| Compound | Space group | Method | Remark | Maximum zone-center phonon frequency (no LO-TO splitting) [1/cm] |
|---|---|---|---|---|
| W₃V₂Ta | P4/mmm | SevenNet-l3i5 (machine-learned potential) | without LO-TO splitting | 240 |
| SnAuNiSb | P3m1 | MACE-MPA-0 (machine-learned potential) | without LO-TO splitting | 191 |